DFT results

clean Si(111)-2×2 with adatoms, band of the rock of AsH2 bonded to Si (one mode per cell) at the reacting site after the step AsH3(g) → AsH2* + H* (at an adatom and the nearest rest atom (bare Si and bare Si)), 1.5 nm² cell; PBEsol (remark: not checked against measurements; the product may have lower forms; rough, from few k-points); infrared intensity per cell, sum of the two in-plane polarizations: 38 km/mol
amorphous gallium zinc oxide with an atomic Ga:Zn ratio of 2:1, Zn atom (bonded to 4 O; to 5 O without the defect; 2.36 Å from the defect) at an O vacancy holding one H (charge +1; as H on metal; the missing O was bonded to 2 Ga and 2 Zn; nearest metals Ga at 2.2 Å, Zn at 2.4 Å, Ga at 2.4 Å, Zn at 2.6 Å and Ga at 3.5 Å); LAK on r2SCAN geometries (remark: such values missed their lab check; a learned potential made the glass); C_Q(⁶⁷Zn): -23.5 MHz
N dangling bond (backed by two Si) near the interface of Si3N4 on GaN(1-100), 3.4 Å into the amorphous Si3N4 from interface 2, Fermi level at the VBM of GaN, against H2 molecules; r2SCAN (remark: one site in one model; not checked against measurements); formation energy in charge state +1, referenced to the H-passivated site: 0.82 eV; formation energy in charge state 0, referenced to the H-passivated site: 2.09 eV; formation energy in charge state -1, referenced to the H-passivated site: 3.84 eV
Ti2AlC in P63/mmc, W on Al's site; optB86b-vdW on r2SCAN geometries (remark: not checked against measurements); solution energy of W relative to bulk W and bulk Al: 2.41 eV
alpha-quartz SiO2 in P3221, vacancy of Si next to interstitial H, net spin 1 μB at charge 0 and 0 μB at charge -1, in a metastable form at charge 0 and -1; HSE06 (remark: such values missed their lab check); spectral width of the emission at T = 0 K (e⁻ capture, initial q = 0): 0.66 eV; spectral width of the emission at T = 0 K (h⁺ capture, initial q = -1): 0.62 eV
clean germanium (001) surface with a 2×1 reconstruction, reaction GeH3C4H9(g) → GeH2C4H9* + H* (dissociative adsorption) at the two atoms of one dimer (bare Ge and bare Ge), 2.56 nm² cell; r2SCAN+rVV10; zero-point vibrational energy (ZPVE) correction to the barrier height, measured from the adsorbed state: -0.04 eV; ΔE<sub>ZPE</sub> of the TS with respect to the separated reactants: -0.06 eV; zero-point correction to E<sub>ads</sub> before reaction: -0.01 eV; ZPE correction to the reaction energy, separated reactants → product: 0.01 eV
amorphous indium zinc oxide with an atomic In:Zn ratio of 2:1, In atom (with a share of the trapped electrons; neighbours O at 2.14, 2.15, 2.18 and 2.39 Å; nearest metal In at 2.98 Å; 2.41 Å from the defect) at interstitial H (charge -1; as a hydroxyl; nearest metals In at 2.4 Å, In at 2.5 Å, Zn at 2.6 Å, In at 2.7 Å and In at 2.8 Å); r2SCAN (remark: such values missed their lab check, which had only other elements; a learned potential made the glass; it may ionize in a larger cell; metals trap two of the electrons, and in HSE06 such forms are almost never as stable as charge +1; includes a lasting rearrangement of the glass; the sign means little, as η is near 1); indium-115 quadrupolar coupling C_Q: -174 MHz; quadrupolar asymmetry: 0.97
gas-phase reaction Rh(CH<sub>2</sub>CHCH<sub>2</sub>)<sub>3</sub> + CH<sub>3</sub>SH → Rh(CH<sub>2</sub>CHCH<sub>2</sub>)<sub>2</sub>(CH<sub>3</sub>S) + CH<sub>3</sub>CHCH<sub>2</sub>; transition-state theory with Eckart tunneling on PBE0-D3(BJ)//ωB97X-D3(BJ) (remark: the same calculation in ωB97M-V missed its lab check on rates); common logarithm of the high-pressure limiting rate coefficient in cm³ molecule⁻¹ s⁻¹ at 100 °C: -16.0; common logarithm of the high-pressure limiting rate coefficient in cm³ molecule⁻¹ s⁻¹ at 200 °C: -15.8; common logarithm of the high-pressure limiting rate coefficient in cm³ molecule⁻¹ s⁻¹ at 300 °C: -15.7; common logarithm of the high-pressure limiting rate coefficient in cm³ molecule⁻¹ s⁻¹ at 400 °C: -15.6
rock-salt AlN co-doped with 4.17 at.% Be and 4.17 at.% Sn (cation basis), stress-free, one quasi-random Al44Be2Sn2N48 cell; HSE06 on r2SCAN+rVV10 geometries (remark: not checked against measurements); ΔE<sub>VBM</sub> with respect to the wurtzite phase (aligned at anion sites): 0.74 eV; CBO with respect to the wurtzite phase (anion-aligned, positive if higher than in wurtzite): 1.00 eV
amorphous gallium zinc oxide with an atomic Ga:Zn ratio of 1:5, Zn atom (bonded to 4 O; 2.92 Å from the defect) at an O vacancy holding one H (charge -1; as H on metal; the missing O was bonded to 2 Ga and 1 Zn; nearest metals Ga at 1.6 Å, Zn at 2.0 Å, Ga at 2.9 Å, Zn at 3.0 Å and Zn at 3.3 Å); r2SCAN (remark: such values missed their lab check; a learned potential made the glass; metals trap two of the electrons, and in HSE06 such forms are almost never as stable as charge +1); C_Q(⁶⁷Zn): 47.1 MHz; quadrupolar asymmetry: 0.37
MFM capacitor at V = 0 (film: Pca21 Hf<sub>0.5</sub>Zr<sub>0.5</sub>O<sub>2</sub> (001), both electrodes: TaN (111) with Ta termination), 10 cation planes thick, ordered alloy, rock-salt TaN strained to fit the film, abrupt single-domain model, polarization counted from cubic fluorite, at the interface that the polarization points away from; r2SCAN+rVV10 (remark: not checked against measurements; an electrode reconstructed); areal density of contacts between zirconium in the film and tantalum in the electrode: 13.9 per nm²; minimum distance between Zr in the film and Ta in the electrode: 2.99 Å; mean contact distance between the film's zirconium and the electrode's tantalum atoms: 3.49 Å
SiO2 on Si(110), O atom (bonded to 2 Si at 1.61 to 1.65 Å with an angle of 152°; 3.4 Å from the defect's centre; 0.4 Å into the amorphous SiO2 from the interface) at interstitial O (charge 0; 0.7 Å into the Si from the interface) in a stack; PBEsol ΔSCF on HSE06 geometries (remark: atoms' shifts narrowly missed their lab check; one small model of the interface); O 1s BE shift (reference: mean peak position inside the amorphous SiO<sub>2</sub>, defect absent): -0.93 eV; initial-state (IS) core-level shift ΔE<sub>IS</sub> of O 1s, with the mean binding energy inside the defect-free amorphous SiO<sub>2</sub> taken as zero: 0.07 eV; total minus initial-state O 1s BE shift, both measured from the mean line inside the amorphous SiO<sub>2</sub> with the defect absent: -1.00 eV
the reactant complex of the gas-phase protolysis SiH3N(CH3)2 + CH3C(O)OH → SiH2(N(CH3)2)(OC(CH3)(O)) + H2, singlet; ωB97X-D3(BJ); length of the Si–H bond that is cleaved in the reaction: 1.48 Å; Mayer bond order of the Si–H bond broken in the reaction: 0.96; length of the H–O bond that is cleaved in the reaction: 1.01 Å; Mayer bond order of the H–O bond broken in the reaction: 0.89; r(Si–O) for the bond made in the reaction: 3.66 Å; Si-O Mayer bond order (bond formed by the reaction): 0.00
W2C in P-31m, Os migration by the vacancy mechanism, on W's site, paired with a vacancy of W; r2SCAN; QTAIM (Bader) net atomic charge of Os at the saddle point: -0.16 e; Os magnetic moment at the saddle point: 0 Bohr magnetons; relaxation volume at the saddle point: -4.6 Å3; shortest Os-C interatomic distance at the saddle point: 2.09 Å; shortest Os-W interatomic distance at the saddle point: 2.64 Å
Ti<sub>2</sub>CN in I4<sub>1</sub>/amd, interstitial O (O<sub>i</sub>) diffusion, at rest O takes a site of N and pushes that atom out, in the slowest direction, within the (001) plane; PBEsol + harmonic transition-state theory on rescaled r2SCAN geometries and vibrations (remark: not checked against measurements; the lowest interstitial has a host atom off its site, which may take a high barrier to reach; in the undisturbed crystal it would dissolve less, bind to vacancies much more strongly and perhaps move faster; most of the impurity would be trapped at vacancies, so a measured diffusivity would be lower; reaching this path from the most stable site may cost more); log10 diffusivity (m²/s, T = 100 °C): -36.3; log10 diffusivity (m²/s, T = 400 °C): -23.7; log10 diffusivity (m²/s, T = 800 °C): -17.8; activation energy for diffusion from the Arrhenius slope at 400 °C: 2.10 eV; log10 of the diffusion pre-exponential factor D<sub>0</sub> (m²/s) at 400 °C: -8.0
reaction of TiFI3 with HI to form TiI4 and HF in the gas phase; r2SCAN-D4//ωB97X-D3(BJ) (remark: the same calculation in ωB97M-V missed its lab check on activation energies); activation enthalpy at 298 K relative to the separated reactants on the singlet surface: 59.9 kJ mol⁻¹